DFT results

## trigonal In6SbAs2P3 (space group P31m, No. 157)
PET-MAD-S 1.6 (machine-learned potential) results
lowest optical phonon at the zone centre (negative if imaginary): 48.76 cm⁻¹

## orthorhombic WTi (space group Cmmm, No. 65), (010) in-plane biaxial strain of +2%
PBE results
lowest optical phonon at the zone centre (negative if imaginary): 140.4 cm⁻¹